yttrium monoaluminate in No. 62 was studied in DFT (r2SCAN), where its formation energy per atom equals -3.6 eV/atom. When it is measured, the formation enthalpy is -1813.4 kJ/mol, or -3.7589 eV/atom (perovskite, 298 K).

Ga2BAs3O12 in No. 176 was studied in r2SCANh, where its formation energy per atom equals -1.7 eV/atom.

Within DFT (r2SCAN), DyTaN2 in Pnma is found to have a formation energy per atom of -1.7 eV/atom.

HgCd4Ga2Se8 in No. 119 was studied in r2SCAN+rVV10, where its formation energy per atom equals -0.6 eV/atom.

Within DFT (r2SCAN), Li6NBr3 in No. 14 is found to have a formation energy per atom of -1.2 eV/atom.

SiSeS in No. 14 was studied in r2SCAN+D4, where its formation energy per atom equals -0.6 eV/atom.

Within DFT (r2SCAN), Ta6CN in No. 163 is found to have a formation energy per atom of -0.5 eV/atom.

Within DFT (r2SCAN), Cd3SeS2 in No. 9 is found to have a formation energy per atom of -0.8 eV/atom.

Ag6OsCl12 in R-3 was studied in r2SCAN+rVV10, where its formation energy per atom equals -0.7 eV/atom.

LiFeF3 in No. 36 was studied in r2SCAN+U, where its formation energy per atom equals -2.8 eV/atom.

Within r2SCANh, BaAl(BO3)F2 in P-62c is found to have a formation energy per atom of -3.5 eV/atom.

Cd2Sn2Sb3As in C2 was studied in r2SCAN+rVV10, where its formation energy per atom equals -0.1 eV/atom.